Relaxed structures from a DFT study of interstitial N at the Si core of the basal 90° Shockley partial in SiC (P63mc)

They can include metastable forms and reference structures, such as a clean host or a free molecule. Learned potentials proposed many of the starting structures, and made any amorphous part.

The defect in the dipole's cell (C448NSi448, charge +2, net moment 1 μB), relaxed in r2SCAN:
897
Lattice="19.5304 -20.1947 -1.4829 17.7455 20.1947 1.5496 0 0 12.3107" pbc="T T T"
C 7.008 -2.978 -0.084
Si 5.33 -2.253 -0.1
C 19.101 -17.97 -0.017
Si 20.903 -17.346 -0.023
C 20.984 -15.453 -0.002
C 15.69 -15.421 0.001
Si 17.468 -14.797 0.003
Si 22.778 -14.83 0.001
C 17.5 -12.906 0.02
C 22.815 -12.925 0.025
Si 15.741 -12.269 0.021
Si 21.043 -12.289 0.024
Si 26.39 -12.323 0.047
C 10.431 -10.409 0.024
C 15.737 -10.393 0.036
C 21.052 -10.394 0.04
Si 13.966 -9.771 0.036
Si 19.274 -9.76 0.042
Si 24.619 -9.759 0.049
C 8.648 -7.948 0.003
Si 10.42 -7.351 0.037
C 31.809 -5.32 0.041
Si 6.933 -4.85 -0.033
C 33.726 -2.811 0.014
C 28.188 -2.668 0.05
Si 31.962 -2.16 0.01
C 26.399 -10.405 0.053
C 13.942 -7.895 0.051
C 19.251 -7.864 0.058
C 24.615 -7.84 0.061
C 29.973 -7.834 0.058
Si 15.697 -7.255 0.059
Si 21.022 -7.236 0.062
Si 26.398 -7.197 0.066
C 10.412 -5.504 0.061
C 15.645 -5.373 0.081
C 20.971 -5.342 0.078
C 26.385 -5.271 0.081
Si 12.138 -4.815 0.082
Si 17.392 -4.728 0.083
Si 22.739 -4.704 0.084
Si 28.192 -4.618 0.058
C 12.083 -2.931 0.128
C 17.28 -2.835 0.102
C 22.633 -2.804 0.104
Si 15.482 -2.218 0.116
Si 20.8 -2.195 0.1
C 15.26 -0.334 0.142
C 20.603 -0.309 0.112
Si 18.78 0.323 0.111
Si 24.158 0.385 0.11
Si 10.319 -2.406 0.155
Si 26.275 -2.168 0.155
Si 13.429 0.279 0.192
C 26.079 -0.302 0.361
C 9.896 -0.573 0.451
C 8.308 -0.558 1.101
Si 7.888 -2.39 1.442
C 2.922 -0.319 1.423
C 29.581 -0.214 1.445
Si 4.755 0.291 1.371
C 4.936 2.182 1.435
Si 6.778 2.764 1.44
Si 18.249 -17.33 1.524
C 23.657 -15.475 1.536
C 18.328 -15.44 1.539
Si 14.841 -14.767 1.543
Si 20.113 -14.812 1.54
Si 7.766 -7.345 1.536
C 7.778 -5.492 1.52
C 4.432 -2.875 1.451
Si 2.708 -2.214 1.458
Si 34.665 -2.188 1.548
C 34.874 -0.292 1.527
Si 36.683 0.334 1.524
Si 31.431 0.401 1.505
C 31.583 2.281 1.533
Si 33.369 2.891 1.537
Si 28.186 3.029 1.54
C 6.82 4.673 1.496
Si 10.431 10.427 1.547
C 15.798 12.31 1.536
C 21.099 12.284 1.534
Si 17.583 12.931 1.531
Si 22.87 12.89 1.534
Si 12.241 12.966 1.536
C 17.639 14.825 1.513
C 22.906 14.765 1.513
Si 14.096 15.481 1.516
Si 19.432 15.452 1.505
C 19.547 17.35 1.477
Si 17.804 17.995 1.483
C 25.488 -12.951 1.579
C 14.858 -12.889 1.558
C 20.151 -12.914 1.559
Si 13.096 -12.261 1.558
Si 18.386 -12.281 1.561
Si 23.713 -12.302 1.569
C 13.09 -10.4 1.57
C 18.389 -10.393 1.577
C 23.725 -10.396 1.584
Si 11.315 -9.798 1.566
Si 16.615 -9.761 1.578
Si 21.942 -9.762 1.583
Si 27.292 -9.762 1.595
C 11.303 -7.94 1.576
C 16.589 -7.873 1.595
C 21.926 -7.858 1.598
C 27.296 -7.832 1.602
Si 13.054 -7.292 1.592
Si 18.352 -7.243 1.599
Si 23.704 -7.227 1.602
Si 29.082 -7.194 1.6
C 13.019 -5.421 1.617
C 18.296 -5.356 1.617
C 23.663 -5.327 1.618
C 29.097 -5.262 1.597
Si 9.541 -4.914 1.601
Si 14.752 -4.75 1.624
Si 20.053 -4.719 1.619
Si 25.443 -4.684 1.633
Si 30.925 -4.677 1.581
C 19.939 -2.824 1.634
C 30.994 -2.764 1.562
Si 18.127 -2.204 1.639
Si 23.51 -2.181 1.642
Si 29.201 -2.104 1.555
C 17.93 -0.318 1.648
C 23.324 -0.286 1.649
Si 21.461 0.337 1.636
C 10.512 2.084 1.647
C 15.946 2.202 1.639
C 21.275 2.225 1.615
C 26.458 2.365 1.605
Si 12.306 2.768 1.643
Si 17.706 2.838 1.623
Si 23.005 2.878 1.606
C 12.24 4.67 1.601
C 17.621 4.725 1.598
C 22.936 4.756 1.585
C 28.186 4.868 1.552
Si 8.628 5.282 1.561
Si 14.022 5.33 1.597
Si 19.382 5.366 1.59
Si 24.674 5.428 1.569
Si 29.956 5.463 1.552
C 8.637 7.214 1.556
C 13.994 7.238 1.575
C 19.343 7.257 1.572
C 24.65 7.295 1.565
C 29.957 7.326 1.566
Si 12.206 7.859 1.569
Si 17.56 7.88 1.571
Si 22.873 7.896 1.567
Si 28.184 7.934 1.566
C 12.208 9.774 1.553
C 17.552 9.771 1.555
C 22.859 9.766 1.556
Si 15.776 10.406 1.552
Si 21.089 10.398 1.552
Si 26.398 10.387 1.562
C 9.556 -3.085 1.665
C 14.652 -2.858 1.653
C 25.357 -2.789 1.673
Si 12.867 -2.258 1.676
Si 16.11 0.309 1.669
C 12.579 -0.377 1.758
Si 10.705 0.186 1.89
Si 26.59 0.552 1.912
Si 7.491 0.206 2.749
C 5.615 -0.361 2.881
Si 6.933 -4.85 3.045
C 7.008 -2.978 2.994
Si 5.33 -2.253 2.978
C 32.226 -0.265 3.043
Si 2.068 0.32 2.973
Si 28.918 0.571 2.959
C 7.685 2.103 2.969
C 2.238 2.211 2.993
Si 4.056 2.823 2.983
Si 5.931 5.327 3.037
C 20.285 14.808 3.049
Si 22.067 15.424 3.043
Si 16.776 15.464 3.05
C 16.887 17.363 3.029
C 19.098 -17.97 3.061
Si 20.902 -17.346 3.054
C 20.983 -15.453 3.075
C 15.69 -15.42 3.078
Si 17.468 -14.797 3.08
Si 22.778 -14.831 3.079
C 17.5 -12.906 3.097
C 22.814 -12.926 3.103
Si 15.741 -12.269 3.099
Si 21.043 -12.29 3.102
Si 26.39 -12.324 3.125
C 10.43 -10.41 3.101
C 15.737 -10.393 3.113
C 21.052 -10.395 3.119
C 26.399 -10.405 3.131
Si 13.965 -9.772 3.113
Si 19.273 -9.761 3.12
Si 24.619 -9.76 3.127
C 8.648 -7.948 3.08
C 13.942 -7.896 3.129
C 19.25 -7.865 3.136
C 24.614 -7.842 3.139
C 29.974 -7.837 3.139
Si 10.42 -7.351 3.114
Si 15.697 -7.255 3.136
Si 21.021 -7.238 3.139
Si 26.399 -7.203 3.145
C 10.412 -5.504 3.138
C 31.81 -5.321 3.122
Si 28.18 -4.613 3.131
C 33.727 -2.812 3.093
C 28.171 -2.629 3.115
Si 31.964 -2.161 3.09
Si 34.038 0.353 3.061
C 34.203 2.241 3.073
C 29.013 2.401 3.077
Si 9.546 2.69 3.139
Si 25.577 2.982 3.146
Si 30.786 2.962 3.077
C 9.529 4.623 3.118
C 14.939 4.709 3.14
C 20.285 4.735 3.13
C 25.557 4.831 3.113
C 30.814 4.824 3.089
Si 11.322 5.293 3.131
Si 16.711 5.353 3.133
Si 22.035 5.384 3.121
Si 27.308 5.48 3.094
C 11.313 7.217 3.11
C 16.674 7.251 3.113
C 22.001 7.266 3.108
C 27.299 7.332 3.102
Si 9.532 7.857 3.096
Si 14.886 7.871 3.111
Si 20.221 7.886 3.108
Si 25.523 7.919 3.103
C 9.538 9.781 3.086
C 14.883 9.771 3.094
C 20.209 9.767 3.094
C 25.512 9.775 3.1
Si 13.105 10.411 3.09
Si 18.438 10.404 3.09
Si 23.738 10.39 3.093
C 13.125 12.326 3.078
C 18.456 12.3 3.073
C 23.739 12.261 3.077
Si 14.919 12.941 3.073
Si 20.233 12.92 3.069
C 14.971 14.841 3.057
C 15.645 -5.373 3.158
C 20.968 -5.343 3.155
C 26.385 -5.281 3.159
Si 12.138 -4.815 3.16
Si 17.392 -4.728 3.16
Si 22.735 -4.707 3.157
C 12.084 -2.931 3.206
C 17.279 -2.835 3.177
C 22.626 -2.806 3.172
Si 10.319 -2.406 3.233
Si 15.481 -2.218 3.192
Si 20.796 -2.195 3.171
Si 26.246 -2.126 3.203
C 15.259 -0.334 3.217
C 20.605 -0.307 3.169
Si 18.78 0.323 3.177
Si 24.065 0.379 3.227
C 13.25 2.17 3.193
C 18.618 2.214 3.162
C 23.884 2.259 3.158
Si 15.022 2.818 3.173
Si 20.365 2.852 3.15
Si 13.429 0.279 3.268
C 25.912 -0.242 3.389
C 9.896 -0.573 3.529
C 8.308 -0.558 4.179
Si 4.756 0.291 4.449
C 4.432 -2.875 4.529
Si 7.888 -2.39 4.519
Si 2.709 -2.214 4.536
C 2.925 -0.319 4.501
C 29.616 -0.205 4.491
C 4.936 2.182 4.513
Si 6.778 2.764 4.518
C 17.995 19.891 4.545
Si 18.247 -17.33 4.602
C 23.656 -15.475 4.614
C 18.328 -15.441 4.616
Si 14.841 -14.765 4.62
Si 20.113 -14.813 4.617
C 14.859 -12.887 4.635
C 20.151 -12.915 4.637
Si 13.096 -12.261 4.635
Si 18.386 -12.281 4.639
Si 23.713 -12.302 4.647
C 13.089 -10.399 4.648
Si 11.315 -9.798 4.643
Si 7.766 -7.345 4.614
C 7.778 -5.492 4.598
C 30.988 -2.764 4.637
Si 34.658 -2.187 4.628
Si 29.202 -2.081 4.623
C 34.853 -0.29 4.611
Si 36.674 0.335 4.604
Si 31.42 0.397 4.57
C 31.589 2.28 4.607
Si 33.37 2.891 4.614
Si 28.172 3.046 4.626
C 6.82 4.673 4.574
C 28.183 4.88 4.627
Si 8.628 5.282 4.639
Si 29.955 5.467 4.631
C 8.637 7.214 4.634
C 19.343 7.258 4.649
C 24.648 7.302 4.644
C 29.957 7.328 4.644
Si 12.206 7.859 4.647
Si 17.559 7.88 4.649
Si 22.87 7.899 4.644
Si 28.183 7.933 4.643
C 12.209 9.774 4.631
C 17.551 9.771 4.633
C 22.858 9.768 4.634
Si 10.431 10.426 4.626
Si 15.776 10.406 4.63
Si 21.088 10.399 4.629
Si 26.398 10.388 4.638
C 15.798 12.31 4.615
C 21.099 12.284 4.612
Si 17.583 12.932 4.61
Si 22.87 12.89 4.611
Si 12.241 12.965 4.616
C 17.639 14.825 4.592
C 22.906 14.765 4.59
Si 14.097 15.48 4.595
Si 19.432 15.452 4.584
C 19.547 17.35 4.556
Si 17.804 17.995 4.563
C 25.488 -12.951 4.657
C 18.389 -10.393 4.655
C 23.724 -10.396 4.662
Si 16.616 -9.76 4.655
Si 21.942 -9.762 4.661
Si 27.292 -9.762 4.674
C 11.302 -7.94 4.653
C 16.589 -7.872 4.672
C 21.926 -7.857 4.676
C 27.296 -7.833 4.681
Si 13.054 -7.292 4.669
Si 18.352 -7.243 4.677
Si 23.704 -7.225 4.68
Si 29.079 -7.19 4.676
C 13.019 -5.42 4.694
C 18.295 -5.355 4.695
C 23.662 -5.322 4.694
C 29.09 -5.249 4.671
Si 9.541 -4.914 4.679
Si 14.752 -4.749 4.702
Si 20.052 -4.718 4.696
Si 25.44 -4.676 4.699
Si 30.921 -4.672 4.659
C 9.556 -3.085 4.743
C 14.654 -2.857 4.731
C 19.937 -2.823 4.708
C 25.348 -2.772 4.723
Si 18.125 -2.203 4.715
Si 23.483 -2.181 4.715
C 17.928 -0.316 4.719
C 23.224 -0.292 4.732
Si 16.109 0.31 4.743
Si 21.409 0.339 4.715
C 10.513 2.084 4.725
C 15.944 2.202 4.715
C 21.256 2.228 4.696
C 26.438 2.398 4.684
Si 12.306 2.768 4.72
Si 17.703 2.838 4.699
Si 22.984 2.886 4.688
C 12.24 4.67 4.678
C 17.62 4.725 4.674
C 22.928 4.762 4.665
Si 14.023 5.33 4.674
Si 19.38 5.367 4.666
Si 24.665 5.439 4.651
C 13.995 7.237 4.653
Si 12.868 -2.258 4.754
C 12.581 -0.376 4.835
Si 26.628 0.562 4.933
Si 10.706 0.186 4.968
Si 7.491 0.206 5.827
C 5.616 -0.361 5.959
Si 2.068 0.32 6.05
Si 28.794 0.576 5.95
C 7.685 2.103 6.047
C 19.098 -17.97 6.138
Si 20.901 -17.346 6.131
Si 6.933 -4.85 6.123
C 7.009 -2.978 6.072
Si 5.33 -2.253 6.055
C 32.174 -0.257 6.139
Si 34.014 0.356 6.149
C 2.237 2.211 6.07
C 29.019 2.407 6.136
Si 4.056 2.823 6.061
Si 30.779 2.963 6.146
Si 5.931 5.327 6.114
Si 20.232 12.92 6.147
C 14.97 14.843 6.138
C 20.286 14.809 6.127
Si 22.068 15.424 6.121
Si 16.774 15.465 6.129
C 16.883 17.365 6.108
C 20.983 -15.453 6.153
C 15.691 -15.419 6.156
Si 17.469 -14.796 6.158
Si 22.777 -14.831 6.157
C 17.501 -12.905 6.175
C 22.814 -12.925 6.181
Si 15.743 -12.266 6.176
Si 21.043 -12.289 6.18
Si 26.389 -12.323 6.203
C 10.43 -10.408 6.179
C 15.738 -10.39 6.191
C 21.052 -10.394 6.196
C 26.399 -10.404 6.209
Si 13.966 -9.77 6.19
Si 19.273 -9.761 6.197
Si 24.618 -9.759 6.205
C 8.648 -7.947 6.159
C 13.942 -7.895 6.206
C 19.249 -7.864 6.213
C 24.613 -7.84 6.217
C 29.971 -7.83 6.216
Si 10.42 -7.351 6.192
Si 15.697 -7.254 6.214
Si 21.02 -7.237 6.217
Si 26.397 -7.198 6.22
C 10.412 -5.504 6.216
C 15.646 -5.372 6.236
C 20.967 -5.342 6.233
C 26.379 -5.272 6.232
C 31.804 -5.313 6.202
Si 12.138 -4.815 6.237
Si 17.393 -4.726 6.238
Si 22.733 -4.706 6.236
Si 28.171 -4.599 6.205
C 33.714 -2.805 6.172
C 28.15 -2.61 6.182
Si 20.786 -2.192 6.249
Si 31.944 -2.154 6.171
C 20.568 -0.306 6.25
C 18.607 2.215 6.241
C 34.199 2.242 6.152
C 23.869 2.264 6.234
Si 9.546 2.69 6.216
Si 20.352 2.856 6.23
Si 25.565 2.989 6.199
C 9.53 4.623 6.196
C 14.94 4.709 6.218
C 20.279 4.738 6.208
C 25.55 4.837 6.197
C 30.816 4.827 6.165
Si 11.322 5.293 6.208
Si 16.712 5.353 6.211
Si 22.027 5.39 6.2
Si 27.305 5.481 6.173
C 11.313 7.216 6.188
C 16.675 7.251 6.191
C 21.998 7.271 6.186
C 27.297 7.333 6.181
Si 9.532 7.857 6.174
Si 14.886 7.871 6.189
Si 20.219 7.887 6.185
Si 25.521 7.925 6.18
C 9.538 9.781 6.165
C 14.883 9.772 6.172
C 20.208 9.769 6.171
C 25.512 9.779 6.177
Si 13.105 10.412 6.169
Si 18.437 10.405 6.168
Si 23.737 10.392 6.171
C 13.125 12.328 6.158
C 18.456 12.3 6.151
C 23.738 12.262 6.155
Si 14.918 12.943 6.152
C 12.084 -2.931 6.284
C 17.282 -2.833 6.256
C 22.618 -2.807 6.25
Si 10.319 -2.406 6.31
Si 15.483 -2.217 6.27
Si 26.21 -2.126 6.259
C 15.263 -0.332 6.295
C 25.783 -0.256 6.337
Si 13.43 0.279 6.346
Si 18.762 0.323 6.257
Si 23.98 0.374 6.285
C 13.25 2.17 6.271
Si 15.023 2.818 6.251
C 9.897 -0.573 6.607
C 8.309 -0.558 7.257
Si 4.756 0.291 7.527
C 4.432 -2.875 7.607
Si 7.889 -2.39 7.597
Si 2.708 -2.214 7.614
C 2.924 -0.319 7.578
C 29.404 -0.157 7.606
C 4.936 2.182 7.591
Si 6.778 2.764 7.596
C 19.546 17.35 7.633
Si 17.804 17.995 7.64
C 17.995 19.891 7.62
Si 18.247 -17.33 7.679
C 23.656 -15.474 7.691
C 18.328 -15.44 7.694
Si 14.848 -14.757 7.698
Si 20.113 -14.812 7.695
C 25.488 -12.951 7.734
C 14.863 -12.881 7.712
C 20.152 -12.914 7.715
Si 13.098 -12.258 7.712
Si 18.386 -12.28 7.717
Si 23.713 -12.301 7.725
C 13.09 -10.398 7.725
C 18.389 -10.392 7.733
C 23.724 -10.395 7.74
Si 11.315 -9.797 7.721
Si 16.616 -9.76 7.734
Si 21.942 -9.761 7.739
C 11.302 -7.939 7.731
Si 7.766 -7.345 7.692
Si 13.054 -7.292 7.747
C 7.778 -5.492 7.676
C 29.082 -5.237 7.748
Si 30.909 -4.657 7.736
C 30.958 -2.736 7.715
Si 34.658 -2.185 7.703
Si 29.15 -2.059 7.712
C 34.86 -0.29 7.679
Si 36.675 0.335 7.677
Si 31.348 0.422 7.659
C 31.581 2.292 7.684
C 26.453 2.362 7.74
Si 33.367 2.892 7.691
Si 28.203 3.029 7.693
C 6.82 4.673 7.651
C 22.921 4.768 7.74
C 28.181 4.869 7.705
Si 8.628 5.282 7.717
Si 19.38 5.368 7.746
Si 24.654 5.457 7.722
Si 29.957 5.466 7.708
C 8.637 7.214 7.712
C 13.995 7.238 7.731
C 19.343 7.258 7.728
C 24.643 7.315 7.719
C 29.956 7.328 7.721
Si 12.206 7.86 7.724
Si 17.559 7.88 7.727
Si 22.866 7.905 7.722
Si 28.184 7.935 7.72
C 12.207 9.775 7.709
C 17.551 9.771 7.711
C 22.856 9.771 7.712
Si 10.43 10.429 7.704
Si 15.776 10.407 7.708
Si 21.087 10.401 7.707
Si 26.398 10.388 7.717
C 15.798 12.31 7.692
C 21.098 12.286 7.69
Si 17.583 12.932 7.687
Si 22.87 12.891 7.689
Si 12.239 12.97 7.695
C 17.64 14.826 7.67
C 22.906 14.765 7.668
Si 14.092 15.485 7.674
Si 19.432 15.452 7.662
Si 27.291 -9.759 7.751
C 16.589 -7.872 7.751
C 21.926 -7.856 7.753
C 27.294 -7.827 7.758
Si 18.352 -7.242 7.755
Si 23.703 -7.223 7.758
Si 29.077 -7.183 7.753
C 13.02 -5.42 7.772
C 18.297 -5.354 7.773
C 23.66 -5.32 7.772
Si 9.541 -4.914 7.756
Si 14.753 -4.749 7.779
Si 20.054 -4.716 7.776
Si 25.437 -4.672 7.775
C 9.556 -3.085 7.821
C 14.654 -2.857 7.808
C 19.94 -2.82 7.792
C 25.339 -2.771 7.796
Si 12.868 -2.258 7.832
Si 18.126 -2.201 7.797
Si 23.47 -2.171 7.792
C 17.929 -0.315 7.807
C 23.164 -0.285 7.804
Si 16.109 0.31 7.826
Si 21.382 0.338 7.793
Si 26.379 0.547 7.829
C 10.513 2.084 7.803
C 15.943 2.202 7.795
C 21.245 2.231 7.771
Si 12.307 2.768 7.798
Si 17.702 2.838 7.78
Si 22.971 2.892 7.762
C 12.24 4.67 7.756
C 17.619 4.726 7.754
Si 14.023 5.33 7.752
C 12.582 -0.376 7.913
Si 10.706 0.186 8.045
Si 7.491 0.206 8.905
C 5.616 -0.361 9.037
C 7.009 -2.978 9.149
Si 5.33 -2.253 9.133
Si 2.068 0.321 9.127
C 7.685 2.103 9.125
C 2.237 2.211 9.148
Si 4.055 2.823 9.138
C 19.098 -17.969 9.215
Si 20.902 -17.346 9.209
C 20.983 -15.453 9.23
C 15.694 -15.417 9.235
Si 17.47 -14.795 9.237
Si 22.778 -14.83 9.234
C 8.648 -7.947 9.236
Si 6.933 -4.85 9.2
C 33.715 -2.805 9.245
Si 31.945 -2.15 9.243
C 32.192 -0.254 9.186
Si 34.018 0.357 9.208
Si 28.863 0.626 9.235
C 34.2 2.243 9.228
C 29.056 2.457 9.227
Si 30.803 2.986 9.231
C 30.828 4.844 9.246
C 25.546 4.861 9.248
Si 5.931 5.327 9.192
Si 27.308 5.485 9.247
C 9.537 9.782 9.241
C 14.883 9.772 9.249
C 20.208 9.768 9.249
Si 13.105 10.413 9.246
Si 18.438 10.405 9.246
Si 23.737 10.391 9.249
C 13.125 12.328 9.233
C 18.456 12.3 9.229
C 23.739 12.262 9.233
Si 14.918 12.944 9.228
Si 20.233 12.92 9.225
C 14.969 14.844 9.213
C 20.286 14.809 9.204
Si 22.068 15.424 9.199
Si 16.774 15.466 9.205
C 16.882 17.365 9.184
C 17.502 -12.904 9.253
C 22.814 -12.925 9.258
Si 15.742 -12.267 9.255
Si 21.043 -12.289 9.258
Si 26.389 -12.323 9.28
C 10.43 -10.409 9.257
C 15.738 -10.391 9.27
C 21.052 -10.393 9.274
C 26.398 -10.403 9.286
Si 13.966 -9.771 9.268
Si 19.273 -9.76 9.275
Si 24.619 -9.757 9.282
C 13.942 -7.895 9.284
C 19.251 -7.863 9.291
C 24.614 -7.837 9.294
C 29.972 -7.832 9.29
Si 10.42 -7.351 9.27
Si 15.697 -7.254 9.292
Si 21.022 -7.235 9.295
Si 26.397 -7.193 9.299
C 10.412 -5.504 9.294
C 15.646 -5.372 9.314
C 20.97 -5.34 9.312
C 26.379 -5.264 9.311
C 31.804 -5.313 9.271
Si 12.138 -4.815 9.315
Si 17.393 -4.727 9.316
Si 22.737 -4.701 9.317
Si 28.172 -4.593 9.291
C 17.282 -2.833 9.335
C 22.628 -2.8 9.339
C 28.148 -2.597 9.278
Si 15.483 -2.217 9.349
Si 20.794 -2.19 9.335
Si 26.209 -2.116 9.331
C 20.585 -0.303 9.35
C 25.709 -0.266 9.298
Si 18.771 0.324 9.347
Si 23.961 0.375 9.338
C 13.25 2.17 9.35
C 18.611 2.215 9.323
C 23.867 2.27 9.294
Si 9.546 2.69 9.294
Si 15.022 2.818 9.331
Si 20.357 2.854 9.313
Si 25.553 3.027 9.262
C 9.53 4.623 9.273
C 14.94 4.709 9.297
C 20.281 4.738 9.289
Si 11.322 5.293 9.286
Si 16.712 5.353 9.29
Si 22.03 5.389 9.281
C 11.312 7.217 9.265
C 16.674 7.251 9.269
C 22 7.27 9.265
C 27.3 7.336 9.257
Si 9.531 7.858 9.251
Si 14.886 7.871 9.267
Si 20.22 7.887 9.265
Si 25.522 7.922 9.26
C 25.512 9.777 9.257
C 12.084 -2.931 9.361
Si 10.319 -2.406 9.388
C 15.262 -0.333 9.375
Si 13.43 0.279 9.425
C 9.897 -0.573 9.684
C 8.308 -0.558 10.335
Si 26.812 0.696 10.343
Si 4.756 0.291 10.604
C 4.432 -2.875 10.684
Si 7.888 -2.39 10.675
Si 2.708 -2.214 10.691
C 2.924 -0.319 10.655
C 29.659 -0.182 10.717
Si 31.434 0.403 10.742
C 4.936 2.182 10.668
C 26.449 2.439 10.745
Si 6.778 2.765 10.673
C 6.82 4.673 10.729
C 17.639 14.826 10.746
C 22.906 14.765 10.746
Si 14.092 15.485 10.749
Si 19.432 15.452 10.739
C 19.546 17.35 10.71
Si 17.803 17.995 10.716
C 17.994 19.892 10.696
Si 18.25 -17.329 10.758
C 23.656 -15.474 10.769
C 18.329 -15.44 10.773
Si 14.84 -14.768 10.775
Si 20.114 -14.812 10.773
C 25.488 -12.951 10.812
C 14.859 -12.889 10.79
C 20.152 -12.914 10.793
Si 13.098 -12.259 10.792
Si 18.387 -12.28 10.795
Si 23.713 -12.301 10.802
C 13.09 -10.398 10.804
C 18.389 -10.392 10.811
C 23.725 -10.395 10.817
Si 11.315 -9.797 10.799
Si 16.616 -9.76 10.812
Si 21.943 -9.759 10.816
Si 27.291 -9.759 10.828
C 11.303 -7.94 10.809
C 16.589 -7.872 10.829
C 21.929 -7.853 10.831
C 27.295 -7.828 10.834
Si 7.766 -7.346 10.769
Si 13.054 -7.292 10.825
Si 18.352 -7.242 10.833
Si 23.707 -7.219 10.836
Si 29.08 -7.188 10.828
C 7.778 -5.492 10.754
C 13.019 -5.42 10.85
C 29.092 -5.252 10.821
Si 9.541 -4.914 10.834
Si 30.92 -4.668 10.812
C 30.985 -2.761 10.792
Si 34.658 -2.187 10.778
Si 29.196 -2.06 10.8
C 34.855 -0.289 10.753
Si 36.675 0.335 10.753
C 31.596 2.288 10.768
Si 22.993 2.884 10.842
Si 33.373 2.894 10.773
Si 28.196 3.07 10.767
C 12.24 4.67 10.834
C 17.62 4.726 10.833
C 22.932 4.761 10.821
C 28.192 4.897 10.787
Si 8.628 5.282 10.794
Si 14.023 5.33 10.83
Si 19.381 5.367 10.825
Si 24.67 5.435 10.81
Si 29.964 5.476 10.786
C 8.637 7.214 10.789
C 13.994 7.238 10.808
C 19.343 7.258 10.806
C 24.65 7.3 10.802
C 29.96 7.335 10.8
Si 12.205 7.86 10.802
Si 17.559 7.88 10.805
Si 22.871 7.898 10.802
Si 28.185 7.934 10.799
C 12.207 9.775 10.786
C 17.551 9.771 10.788
C 22.859 9.767 10.79
Si 10.43 10.429 10.779
Si 15.776 10.407 10.785
Si 21.089 10.399 10.785
Si 26.398 10.388 10.795
C 15.798 12.311 10.769
C 21.099 12.284 10.767
Si 17.583 12.932 10.765
Si 22.87 12.89 10.767
Si 12.239 12.971 10.768
C 18.297 -5.354 10.851
C 23.669 -5.313 10.852
Si 14.752 -4.749 10.857
Si 20.054 -4.717 10.854
Si 25.448 -4.66 10.86
C 9.556 -3.085 10.898
C 14.653 -2.857 10.886
C 19.94 -2.822 10.871
C 25.37 -2.737 10.895
Si 12.867 -2.258 10.909
Si 18.127 -2.203 10.875
Si 23.5 -2.167 10.881
C 17.93 -0.317 10.889
C 23.259 -0.281 10.912
Si 16.11 0.31 10.905
Si 21.43 0.34 10.891
C 10.512 2.084 10.88
C 15.945 2.202 10.874
C 21.264 2.228 10.854
Si 12.306 2.768 10.876
Si 17.705 2.838 10.859
C 12.58 -0.377 10.991
Si 10.706 0.186 11.123
N 27.252 0.032 11.828
Si 7.49 0.206 11.982
C 5.615 -0.36 12.114
Si 2.068 0.321 12.203
Si 28.875 0.525 12.214
C 7.685 2.103 12.202
C 2.237 2.211 12.225
Si 4.056 2.824 12.216
C 32.231 -0.264 12.288
Si 34.04 0.354 12.302
C 34.205 2.242 12.309
C 29.004 2.38 12.302
Si 25.604 2.943 12.34
Si 30.773 2.955 12.304
C 25.569 4.809 12.343
C 30.814 4.821 12.322
Si 5.931 5.327 12.269
Si 27.31 5.482 12.331
C 11.312 7.217 12.343
C 16.674 7.252 12.347
C 22.001 7.266 12.343
C 27.299 7.334 12.338
Si 9.532 7.858 12.328
Si 14.886 7.871 12.344
Si 20.221 7.886 12.342
Si 25.524 7.921 12.339
C 9.537 9.782 12.318
C 14.883 9.772 12.327
C 20.209 9.767 12.327
C 25.513 9.776 12.334
Si 13.105 10.413 12.322
Si 18.438 10.404 12.324
Si 23.738 10.39 12.327
C 13.124 12.328 12.309
C 18.456 12.3 12.306
C 23.739 12.261 12.311
Si 14.918 12.943 12.305
Si 20.233 12.919 12.303
C 14.969 14.843 12.289
C 20.286 14.808 12.282
Si 22.068 15.424 12.276
Si 16.774 15.465 12.282
C 16.883 17.365 12.26
C 13.25 2.17 12.427
C 18.618 2.214 12.4
C 23.901 2.258 12.377
Si 9.546 2.69 12.371
Si 15.022 2.818 12.408
Si 20.366 2.852 12.389
C 9.529 4.623 12.351
C 14.94 4.709 12.374
C 20.285 4.736 12.366
Si 11.322 5.293 12.363
Si 16.711 5.354 12.367
Si 22.035 5.384 12.358
C 17.995 19.892 13.772
